Calculated properties

BiTa7O19 (P-6c2) by r²SCANh → computed band gap 4.32 eV
La2FeS4 (P-1) by r²SCAN+rVV10 → computed least direct gap 0.24 eV
HgGeSb2 (I-42d) by r²SCAN+rVV10 → density 6.92 g/cm³, energy above competing phases 97 meV/atom, cohesive energy 2.50 eV/atom, states at Fermi level 0.02 per eV per atom
ZrO2 (zirconium dioxide) (Pbcn) by DFT (r2SCAN) → formation energy -3.70 eV/atom; vs expt.: ZrO2 (phase not stated): formation enthalpy -3.76 eV/atom
Fe3Sb2 (C2/m) by r²SCAN+rVV10 → formation energy 0.06 eV/atom
NaAgZr2N2S2 (Pm) by r²SCANh → computed band gap 2.30 eV
TiN2O6 (P-1) by r²SCAN+U+rVV10 → formation energy -1.25 eV/atom
U2Ir3Zn (P63/mmc) by DFT (r2SCAN) → formation energy -0.63 eV/atom
Mg3Fe9O16 (P1) by r²SCAN+U → formation energy -1.98 eV/atom
NbMn5Ru4 (Cmmm) by DFT (r2SCAN) → shear modulus 78 GPa, Young's modulus 204 GPa
MgMo2O4 (Fd-3m) by r²SCAN+U (remark: not an altermagnet) → spin polarisation of a current along its best direction 0.00 %, largest altermagnetic splitting 0.00 eV, mean altermagnetic splitting 0.000 eV
KBa4Bi3O (I4/mcm) by hybrid DFT (HSE06) → computed band gap 1.34 eV
Li5MgMn2N3S (Pc) by DFT (r2SCAN) → bulk modulus 73 GPa
K3OsNb2O9 (Cmcm) by r²SCAN, by a search for non-collinear orders → net moment with spins free to turn 0.00 μB per formula unit
CoGaB (Pmma) by DFT (r2SCAN) → density 6.98 g/cm³, energy above competing phases 75 meV/atom, cohesive energy 4.72 eV/atom, states at Fermi level 0.33 per eV per atom
K3AsS4 (potassium thioarsenate) (Pnma) by hybrid DFT (HSE06) → net magnetic moment 0.00 μB/atom